SbNbC₂, sheet, uniaxial strain of -1.2% in the sheet plane, transverse to the shortest primitive vector by HSE06@PBE (remark: doubtful) -> EA 4.82 eV
TiMoN₂ [P3̄m1], biaxially strained by +1.5% in the (0001) plane by PBE -> average electron speed at the Fermi level 3.189 10⁵ m/s, ΔE vs. the undeformed cell 8.283 meV atom⁻¹, avg. in-plane stress (+ = tension) 8.629 GPa
InGa4P2Sb3 [R3m], +1.5% biaxial strain in the (0001) plane by PBE+D3(BJ) -> mean density of states in a window of roughly ±0.2 eV centred on EF 0.035 states/eV per atom
InTe [Fm3̄m] by PBE -> mean density of states in a window of roughly ±0.2 eV centred on EF 0.502 states/eV per atom
Ga₅AlP₄As₂ [P3m1], [112̄0] axis strained uniaxially by -0.8% by PBE -> volume per atom 22.0 A^3/atom
LiAgCrF₆ [P3̄1c] by PBE+U -> magnetic moment per atom 0.22 μB/atom
Ta₂TiVC₄ [P2/m], biaxially strained by +2% in the (010) plane by PBE -> volume per atom 10.7 A^3/atom
ordered Ta₀.₇₅Nb₀.₂₅C [Cmmm] by MACE-MPA-0 (machine-learned potential) -> volume per atom 11.3 A^3/atom